Computed values

amorphous ternary oxide containing indium and zinc in a mole ratio of 2 to 1, O atom (bonded to 1 In and 3 Zn; to 2 In and 2 Zn without the defect; 2.52 Å from the defect) at an O vacancy (charge +2; the missing O was bonded to 2 In and 2 Zn; nearest metals Zn at 2.0 Å, In at 2.2 Å, Zn at 2.3 Å, In at 2.4 Å and In at 3.6 Å) by r2SCAN (remark: such values missed their lab check; a learned potential made the glass; includes a lasting rearrangement of the glass; the sign means little, as η is near 1) => nuclear quadrupole coupling constant C_Q of ¹⁷O 3.45 MHz, electric-field-gradient (EFG) asymmetry η 0.98
ferroelectric orthorhombic hafnia, H interstitial paired with an Y substitutional on Hf (H_i–Y_Hf), charge 0, C1 symmetry, local vibrational mode: the highest of 2, mainly a stretch of O-H by r2SCAN => harmonic vibrational frequency 3588 cm⁻¹, harmonic vibrational frequency of the deuterated defect (H → D) 2609 cm⁻¹, harmonic frequency ω with an O atom 0.97 Å away from the defect's H labeled as ¹⁸O instead of ¹⁶O 3577 cm⁻¹